First-principles data

## CsAuPSe2S (space group C2/m)
r²SCAN+rVV10 results
elastic constant (C46): 0.5 GPa

## Rh2Ni2AsP (space group P4mm)
DFT (r2SCAN) results
elastic constant (C11): 289 GPa
elastic constant (C12): 169 GPa
elastic constant (C13): 171 GPa
elastic constant (C33): 400 GPa
elastic constant (C44): 78.9 GPa
elastic constant (C66): 94.1 GPa